{"formula": "Tl2GeI4", "sg": "Pbca, #61", "xc": "r²SCAN+rVV10", "atomic volume [Å^3/atom]": 40}
{"formula": "Li2BeC2N4", "sg": "P4_2/nnm, #134", "xc": "HSE06", "atomic volume [Å^3/atom]": 12}
{"formula": "Ni4VP16", "sg": "C2/c, #15", "xc": "r2SCAN", "atomic volume [Å^3/atom]": 14}
{"formula": "BeCu2F6", "sg": "P2_1/c, #14", "xc": "r²SCAN+rVV10", "atomic volume [Å^3/atom]": 11}
{"formula": "Be3Pd2Y", "sg": "P6/mmm, #191", "xc": "r2SCAN", "atomic volume [Å^3/atom]": 14}
{"formula": "WCu6SiSe8", "sg": "F-43m, #216", "xc": "r2SCAN", "atomic volume [Å^3/atom]": 21}
{"formula": "Al3GaO6", "sg": "Pna2_1, #33", "xc": "r2SCAN", "atomic volume [Å^3/atom]": 9}
{"formula": "AgAsOF4", "sg": "I-4, #82", "xc": "r²SCAN+rVV10", "atomic volume [Å^3/atom]": 13}
{"formula": "PdAgCs2I5", "sg": "P4/mmm, #123", "xc": "r²SCAN+rVV10", "atomic volume [Å^3/atom]": 41}
{"formula": "Ir3Mg2Ge", "sg": "R-3m, #166", "xc": "PBEsol", "atomic volume [Å^3/atom]": 16}
{"formula": "TaBi2LiO6", "sg": "R3, #146", "xc": "r2SCAN", "atomic volume [Å^3/atom]": 13}
{"formula": "HgLaNaSe3", "sg": "R3m, #160", "xc": "r²SCAN+rVV10", "atomic volume [Å^3/atom]": 29}